Computed values

r2SCAN run on low-density a-InGaZnO4 (ρ = 5.24 g/cm³), O atom (bonded to 2 In, 1 Ga and 1 Zn; 2.59 Å from the defect) at an O vacancy holding two H (charge 0; as two H on metals; the missing O was bonded to 2 In and 2 Zn; nearest metals In at 1.9 Å, In at 2.2 Å, Zn at 2.3 Å, Zn at 2.3 Å and Ga at 3.4 Å) (remark: not checked against measurements; a learned potential made the glass; with the core hole its sign may differ) finished: initial-state oxygen 1s core-electron binding energy minus its mean value in the film without defects = 0.07 eV, change in the atom's initial-state O 1s binding energy on introducing the defect = 0.20 eV